formula; space group; system; theory; DC dielectric constant specified in the AMSET settings; effective energy of the polar optical phonons [meV]
InSb2S4I; C2/m; temperature: 300, carriers: holes, doping: 19; phonons at Γ and the response to a field (r²SCAN+rVV10); 43.0; 22
Pb2Ti3O8; No. 12; temperature: 300, carriers: electrons, doping: 19; phonons at Γ and the response to a field (r²SCAN+rVV10); 52.4; 60
GeSb4Se8; No. 216; temperature: 300, carriers: electrons, doping: 19; phonons at Γ and the response to a field (r²SCAN+rVV10); 23.3; 18